Calculated properties

r²SCAN ΔSCF predicts that a Zn atom (with a share of the trapped electrons; neighbours O at 1.89 and 2.01 Å; nearest metal Ga at 2.48 Å; 1.63 Å from the defect) at an O vacancy (charge 0; the missing O was bonded to 1 Ga and 2 Zn; nearest metals Zn at 1.6 Å, Ga at 1.7 Å, Zn at 1.8 Å, Zn at 2.7 Å and Zn at 3.3 Å) in amorphous InGaZnO4 (remark: not checked against measurements; a learned potential made the glass) has a zinc 2p core-level binding energy minus its mean value in the film without defects of 0.66 eV.